Simulation summary

According to harmonic transition-state theory on rev-vdW-DF2, the reaction H2* → 2 H* on Si-terminated tetragonal WSi2(112) precovered with 14.5 Si per nm² (1.24 nm² cell) (remark: this method missed its lab check on clean surfaces' barriers; the surface itself rearranges; the layer rearranges into a lower form than its reference; an adsorbed state may be short-lived; the search may have missed a lower arrangement of the layer) has a log10 kf(200 °C) in s⁻¹ of 4.2, a log10 kf(300 °C) in s⁻¹ of 5.0 and a log10 kf(400 °C) in s⁻¹ of 5.6.

According to harmonic transition-state theory on rev-vdW-DF2, the reaction Si2H6* + F* → SiH3SiH2* + HF* on Si-terminated HfSi(210) (axes b < c < a) (remark: this method missed its lab check on barriers; an adsorbate has partly split; only an estimate, as no saddle converged) has a log10 of the forward rate constant in s⁻¹ at 200 °C, per site at unit coverages of -2.9, a log10 of the forward rate constant in s⁻¹ at 300 °C, per site at unit coverages of -0.1, a log10 of the forward rate constant in s⁻¹ at 400 °C, per site at unit coverages of 1.8 and a log10 of the reverse rate coefficient in s⁻¹ per surface site at 300 °C, for unit coverages of the reacting species of 9.8.

According to harmonic transition-state theory on rev-vdW-DF2, the step Ru(acac)2(CO)2* → Ru(acac)2(CO)* + CO* on the (0001) face of ruthenium precovered by 12.6 Si atoms per nm² (1.59 nm² cell, acac: acetylacetonate) (remark: this method missed its lab check on clean surfaces' barriers; the surface itself rearranges; an adsorbed state may be short-lived; the layer has a lower arrangement that the search missed; the search may have missed a lower arrangement of the layer; DFT didn't follow the whole path; may be too fast, as any rise to the separated fragments isn't counted) has a log10 kf(200 °C) in s⁻¹ of 1.1, a log10 kf(300 °C) in s⁻¹ of 3.0 and a log10 kf(400 °C) in s⁻¹ of 4.3.

According to harmonic transition-state theory on RPBE//rev-vdW-DF2, the reaction Co(tmeda)Cl2* → CoCl2* + tmeda* on Co/Si-terminated CoSi2(110) (tmeda: tetramethylethylenediamine) (remark: the path may rise further; only an estimate, as no saddle converged) has a log10 kf(200 °C) in s⁻¹ of 10.7, a log10 kf(300 °C) in s⁻¹ of 11.3, a log10 kf(400 °C) in s⁻¹ of 11.7, a log10 of the reverse rate coefficient in s⁻¹ per surface site at 300 °C, for unit coverages of the reacting species of 5.7 and a log10 of the reactive sticking coefficient at 300 °C of -8.9.